Simulation summary

Formula  System  Method  Remark  Result
SiF(CH3)2 on the (0001) surface of ruthenium  -  rev-vdW-DF2  this method missed its lab check  formation energy with CH4(g), SiH4(g), HF(g) and H2(g) as reference species -2.00 eV
a-InGaZnO4  Ga atom (bonded to 4 O at 1.79 to 1.88 Å), defect-free, quenched sample 1  r²SCAN  such values missed their lab check; a learned potential made the glass; the sign means little, as η is near 1  ⁷¹Ga NMR quadrupolar coupling parameter C_Q -21.4 MHz; electric field gradient asymmetry parameter 0.92
amorphous SiO2 with a surface OH density of 4.1 nm⁻²  band of the rock of CH3 bonded to Si (the highest in wavenumber of 3 such; 3 modes per cell) at the reacting site after the step O-H* + SiMe3(OEt) → O-SiMe3* + EtOH, 1.5 nm² cell  GGA-PBEsol  such values missed their lab check in r2SCAN+rVV10; one small patch, and a learned potential made the glass; the product may have lower forms  harmonic vibrational frequency (intensity-weighted average) 836 1/cm
a free-standing (010) film of 6 cation layers cut from monoclinic (P21/c) HfO2  with 2 NH3 taken up on each face per 26 Å² cell  r2SCAN on r2SCAN+rVV10 geometries  not checked against measurements; sensitive to the arrangement of H  absolute difference in E_vac between the top and bottom surfaces 0.01 eV
otherwise clean Si(001)-2×1  reaction SiH2Cl* → SiH2* + Cl* (decomposition of an adsorbed fragment; the group's Cl moves to a surface Si atom that is three or more bonds from its site, and its Si atom bonds to a surface Si atom that is two bonds from its site) at the two atoms of one dimer (Si-SiH2Cl and Si-Cl), 2.36 nm² cell  r2SCAN+rVV10  not checked against measurements; a state with two lone dangling bonds may have a lower, spin-polarized form  reaction energy, E(products) − E(reactants) -0.68 eV